DFT results

At the r²SCAN on HSE06 geometries level, the Pb$_{\mathrm{Zn}}$ defect in zincite (ZnO) (charge +1, spin 1/2, about C3v symmetry, nucleus: Pb with 4 O at 2.17 to 2.19 Å, part of the defect and with the most spin) (remark: the isotropic part lacks core polarization) shows a ²⁰⁷Pb isotropic hyperfine constant A$_{iso}$ of 24170 MHz and a b for ²⁰⁷Pb (A∥ = a + 2b) of 1.49 MHz. According to r²SCAN with HSE06 band edges, the Pt$_{\mathrm{Ga}}$ defect in ordered Ga$_{0.125}$Al$_{0.875}$N [Cm] (ordered alloy, elemental reference states for all atomic chemical potentials) (remark: not checked against measurements) has a defect formation energy at mid-gap of 5.87 eV and a favored charge state for the Fermi level at the gap center of 0.00 e. At the r²SCAN level, an O atom (bonded to 1 In and 2 Ga; 3.51 Å from the defect) at an O vacancy (charge +2; the missing O was bonded to 2 In and 2 Ga; nearest metals Ga at 2.0 Å, Ga at 2.1 Å, In at 2.4 Å, In at 2.5 Å and Ga at 3.2 Å) in amorphous In-Ga oxide (In:Ga = 1:1) (remark: not checked against measurements; a learned potential made the glass; without the cell's charged background, about 0.2 eV higher per unit of positive charge; with the core hole its sign may differ) shows an initial-state chemical shift of the O 1s binding energy from its mean in the defect-free film of 0.10 eV and an initial-state O 1s core-level shift (CLS) from the same atom's binding energy in the pristine structure of 0.13 eV. According to optB88-vdW on rev-vdW-DF2 geometries, an ordered monolayer of the sulfonic acid C4H10O3S (R-SO3H → RSO3* + H*, R = butyl, H* on a surface anion) on bare α-Al$_{2}$O$_{3}$(1-102) slab (coverage 4.11 molecules nm⁻², 1 per surface cell) (remark: not checked against measurements) has a grafting energy per molecule from the vapour onto the ungrafted surface (favourable when negative) of -3.94 eV. According to r²SCAN, the polar Pca2₁ phase of ZrO$_{2}$ with 6.25 cat.% In and compensating vacancies on 1.56% of O sites (film orientation (111), biaxial strain 0%, one Zr$_{30}$In$_{2}$O$_{63}$ SQS, switching path: uniform, via Pbcm, oxygen through the cation planes) (remark: the same calculation in r2SCAN+rVV10 missed its lab check; real films switch at far lower fields) has an ideal coercive field from the steepest point of the switching energy profile, forward of 16.8 MV/cm and an ideal coercive field from the steepest point of the switching energy profile, backward of 15.6 MV/cm. At the optB88-vdW on rev-vdW-DF2 geometries level, an ordered monolayer of the phosphonic acid C11H23O3P (R-PO(OH)2 → RPO3H* + ½ H2, R = undec-10-enyl) on bare Rh(111) substrate (coverage 4.6 molecules nm⁻², 2 per surface cell) (remark: this kind of calculation missed its lab check; such changes were mostly too negative; noisy by about 0.05 eV) shows a work function shift relative to the uncoated surface of -1.50 eV. At the rev-vdW-DF2//r²SCAN+rVV10 level, the reaction OH* + NH3 → NH2* + H2O (surface group's replacement) on α-cristobalite SiO$_{2}$(101) surface with 4.9 single silanol groups/nm² (computational cell spanning 1.63 nm^2) (remark: not checked against measurements) shows an energy change on reactant adsorption (adsorbed minus separated) of -0.70 eV, an energy of the separated products relative to the separated reactants of 0.43 eV, an E(separated products) − E(separated reactants) at the best site found of 0.35 eV, an energy of the adsorbed products relative to the separated reactants, prior to desorption of -0.28 eV and an energy cost of releasing the product molecule from the surface into the gas phase of 0.71 eV. At the r²SCAN level, Si$_{3}$Ge in the P-4m2 structure with 0.521% substitution of Si by In (1.9×10²⁰ cm⁻³) (ordered alloy host, neutral dopants in a periodic supercell, site with 2 Si and 2 Ge neighbors, lattice fixed at undoped r2SCAN values, C$_{2v}$ site, without spin-orbit coupling) (remark: the same calculation in HSE06 missed its lab check; another form is close in energy, and other methods may prefer it) shows a calculated host band gap change from the same number of free holes alone (jellium countercharge, no dopant atoms) of 0.004 eV, an optical mass of the pristine host at the same hole density with compensating jellium of 0.315 mₑ and an unscreened intraband plasma energy ħω_p of the undoped host cell charged with an equal number of holes in jellium of 0.908 eV. At the PBEsol on HSE06 geometries level, an O vacancy (charge +2; 5.6 Å into the amorphous Hf0.5Zr0.5O2 from the interface; nearest its centre are Zr at 2.0 Å, O at 2.1 Å and O at 2.1 Å) in a stack of amorphous Hf0.5Zr0.5O2 on amorphous SiO2 (remark: atoms' shifts narrowly missed their lab check; one small model of the interface; includes a wider rearrangement of the stack) shows an initial-state Zr 3d XPS shift produced by the defect at a single atomic site 2.7 Å from its center of -0.01 eV, an initial-state O 1s BE shift due to the defect for the atom with the lower of 2 distinct values 2.9 Å from its center of 0.10 eV, a defect-induced ΔE$_{B}$(O 1s) (initial state, one atom 2.9 Å from the defect center, higher of 2 distinct values there) of 0.57 eV, an initial-state O 1s BE shift due to the defect for the atom with the lower of 2 distinct values 3.1 Å from its center of 0.10 eV, a defect-induced ΔE$_{B}$(O 1s) (initial state, one atom 3.1 Å from the defect center, higher of 2 distinct values there) of 0.24 eV and an initial-state O 1s XPS shift produced by the defect at a single atomic site 3.3 Å from its center of 0.19 eV. At the rev-vdW-DF2 level, the reaction Co(EtCp)2(g) + 14 HCOOH(g) → Co(s) + 28 CO(g) + 23 H2(g) (remark: this method missed its lab check, putting depositions too far uphill) shows an electronic energy change of the reaction, ΔE of 34.96 eV, a reaction free energy at 200 °C with each gas at 1 bar of 5.18 eV, a reaction free energy at 300 °C with each gas at 1 bar of 0.22 eV and a reaction free energy at 400 °C with each gas at 1 bar of -4.77 eV. According to r²SCAN, the S$_{\mathrm{i}}$ defect in Si$_{2}$N$_{2}$O [Cmc2$_{1}$] (lowest-energy state along the hop path) (remark: not checked against measurements) has an Ω$_{rel}$ for q = -2 with E$_{F}$ at the valence-band maximum of 18.1 Å³ and a relaxation volume for q = -2, E$_{F}$ at the CBM of -3.1 Å³. According to rev-vdW-DF2, the reaction HCOOH* → HCO* + OH* on Mo(110) precovered with 7.1 CO per nm² (1.12 nm² cell) (remark: not checked against measurements; the layer rearranges into a higher form than its reference, and a lower one may exist) has a reaction energy with each species adsorbed separately of -1.29 eV. According to PBE0-D3(BJ)//ωB97X-D3(BJ), the product complex of the gas-phase abstraction Ti(N(CH3)2)3Cp + OH → Ti(CH3NCH2)(N(CH3)2)2Cp + H2O (doublet state) (remark: not checked against measurements) has a ΔH_298 with respect to the isolated reactants of -183.1 kJ/mol. At the LC-ωPBE-D3(BJ)/SMD//B3LYP-D4 level, the aqueous cleavage of the W-O bond of WO2(OH)-OWO2OH (a cluster model of WO3) by HF2⁻ with NH4⁺ (3 further explicit waters, etchant at 1 mol/L, its parts already together, a path on which the metal first binds the new group) (remark: this method missed its lab check; the vibrations don't confirm a saddle; includes the metal's uptake of water; the metal may hold too few waters; forms with a further bridge, which can be much lower, were left out) shows a ΔG(TS3, W–O cleavage) vs. separated reactants at 25 °C of -52.7 kJ/mol. According to r²SCAN+rVV10, perovskite CaTiO3 with 1 Bi for Ca and 1 K for Ca in 8 formula units (lowest arrangement found, stress-free, space group Pmm2) (remark: not checked against measurements; functionals give different space groups) has a mean Ca–X distance (X = bonded atom) of 2.471 Å, a shortest Ca–X bond (X = any bonded atom) of 2.330 Å, an effective coordination number of Ca of 7.6, a largest calcium shift from the ideal position of 0.55 Å, a mean Bi–X distance (X = bonded atom) of 2.396 Å and a shortest Bi–X bond (X = any bonded atom) of 2.254 Å. According to r²SCAN+rVV10 on r²SCAN geometries, one impact of a neutral 25 eV F atom on fluorine-terminated silicon (100) in the 2×1 reconstruction (one F at each end of every dimer) (impinging along the normal, aimed 0.1 Å from the highest Si, with the line 0.59 Å from an F atom 1.5 Å over the top and 0.10 Å from an Si atom in the top level, surface at 0 K) (remark: not checked against measurements; one trajectory, not a mean) has a long-term energy change, relaxed F-bearing slab and sputtered species at rest, relative to the intact slab plus the free F projectile of -3.90 eV. According to r²SCAN molecular dynamics, the recoil ejection of O from the surface of TiN(100) after 5.6 per nm² N-to-2 O replacements on the bare surface (O recoil perpendicular to and away from the surface, site 2.09 Å below the outermost atom, 4 O–Ti surface bonds, cell area 0.71 nm², 0 K) (remark: not checked against measurements; from the kinematics of one elastic head-on hit from behind, so not a sputtering threshold) has a lowest helium ion kinetic energy that can impart the threshold recoil of 16.5 eV, a lowest neon ion kinetic energy that can impart the threshold recoil of 10.7 eV, a lowest argon ion kinetic energy that can impart the threshold recoil of 13.0 eV, a lowest krypton ion kinetic energy that can impart the threshold recoil of 19.7 eV, a lowest xenon ion kinetic energy that can impart the threshold recoil of 27.3 eV and an electron energy E$_{e}$ required to produce the threshold recoil in a head-on elastic collision of 72.1 keV. At the PBEsol level, P at the Σ13 (431)[-111] symmetric tilt grain boundary in fcc Cu (one solute atom per 0.98 nm²) (remark: only its sign in r2SCAN was checked against measurements) shows a Rice-Wang ΔW$_{sep}$ per solute, most favorable free-surface site on either side of the fracture (< 0 embrittling) of -0.59 eV. According to r²SCAN with semicore states, an O atom (bonded to 3 Ga at 1.82 to 1.88 Å) (the lower in coupling of 2 such) in amorphous In-Ga oxide (In:Ga = 1:5) (defect-free, quenched sample 4) (remark: such values missed their lab check; a learned potential made the glass) has a ¹⁷O quadrupolar coupling constant C_Q of 4.27 MHz. At the HSE06 on r²SCAN+rVV10 geometries level, wurtzite AlN with Zn on 4.17% of the cation sites and Sn on 4.17% of the cation sites (stress-free, one quasi-random Al44Zn2Sn2N48 cell) (remark: this method missed its lab check) shows a calculated VBM–CBM gap (counting any defect levels) of 4.53 eV. At the r²SCAN level, a Ga atom (with a share of the trapped electrons; neighbours O at 1.85, 1.88 and 2.09 Å; nearest metal Ga at 2.52 Å; 1.67 Å from the defect) at an O vacancy holding one H (charge -1; as H on metal; the missing O was bonded to 2 Ga and 1 Zn; nearest metals Ga at 1.2 Å, Ga at 1.7 Å, Zn at 2.7 Å, Ga at 3.5 Å and Zn at 3.6 Å) in amorphous gallium zinc oxide with an atomic Ga:Zn ratio of 1:1 (remark: a learned potential made the glass; metals trap two of the electrons) shows a change in s-orbital occupation in the atomic sphere relative to the same atom in the defect-free structure of 0.11. At the LDA on r²SCAN+rVV10 geometries level, an isolated slab with 8 metal-atom layers built from bulk ferroelectric Pca21 HfO$_{2}$ in the (011) orientation (polarization along c, 1 F⁻ adsorbed on the positive surface and 1 H⁺ on the negative surface per 37 Å² cell) (remark: not checked against measurements; the bare film is only metastable) shows a HF adsorption energy per pair of charges placed on the faces, relative to the clean slab (negative if exothermic) of -3.638 eV. According to r²SCAN with semicore states, an O atom (bonded to 2 In and 1 Ga at 1.84 to 2.30 Å) in amorphous indium gallium oxide with an atomic In:Ga ratio of 3:1 (defect-free, melt-quenched sample 8) (remark: such values missed their lab check; a learned potential made the glass) has a ¹⁷O quadrupolar coupling constant C_Q of 5.11 MHz. According to optB88-vdW//rev-vdW-DF2, Ru(acac)2(CO)2 adsorbed on Al-terminated RuAl(100) precovered with 2.5 CH3 per nm² (1.61 nm² cell, acac: acetylacetonate) (remark: the same calculation in rev-vdW-DF2 missed its lab check on clean surfaces) has an E$_{ads}$ (negative if bound) of -4.84 eV and a weakening of adsorption relative to the clean surface (positive if weaker) of 0.02 eV.